With r2SCAN, we obtain for Zn on the Ge site (site 3 of 3) in ordered Pd2Ge0.5Si0.5 [P-6] (1 in every 6 substituted) (remark: doubtful: it includes the strain energy of another functional's geometry) a substitution energy of 0.29 eV. With PBEsol, we obtain for Zn on the Al site (next to 8 Al, 2 Nb and 2 Ta) in ordered Ta0.5Nb0.5Al3 [C2/m] (1 in every 18 substituted) a substitution energy of 0.31 eV. With PBE+D3(BJ), we obtain for N on the S site (site 4 of 4) in tantalum tungsten molybdenum sulfide TaW2MoS8 [P-6m2] (1 in every 24 substituted) a substitution energy of 1.36 eV. Calculations on Ga on the Be site in beta-quartz-type beryllium difluoride (1 in every 9 substituted) with PBEsol yield a substitution energy of 4.65 eV.